anatase TiO2 with 1 Zr for Ti in 8 formula units ((101) film at 0% biaxial strain, space group P-42m, the ideal anatase cell's axes, single domain at 0 K and fixed strain) was studied in PBEsol (remark: the same calculation in r2SCAN+rVV10 missed its lab check), where its through-thickness large-signal dielectric constant κ for a ±1 MV/cm field swing equals 74.0, its field-induced polarization perpendicular to the film at 1 MV/cm, for the stiffer field polarity equals 6.29 μC/cm2 and its dielectric energy storage density under 1 MV/cm perpendicular to the film for the stiffer field sign equals 2.92 J/cm³.
Within PBEsol, Al-doped rutile TiO2 with 2 Al replacing Ti and 1 O vacancy per 8 formula units (coherent (100) epitaxy on RuO2, most stable of the configurations tested, P1, ideal rutile setting, single-domain state at 0 K, strain held fixed) (remark: the same calculation in r2SCAN+rVV10 missed its lab check; functionals give different space groups; the cell is polar, so this may be a frozen ferroelectric's response; undoped rutile TiO2 comes out much too soft) is found to have a through-thickness large-signal dielectric constant κ for a ±1 MV/cm field swing of 32.5, a field-induced polarization perpendicular to the film at 1 MV/cm, for the stiffer field polarity of 2.75 μC/cm2 and a dielectric energy storage density under 1 MV/cm perpendicular to the film for the stiffer field sign of 1.37 J/cm³.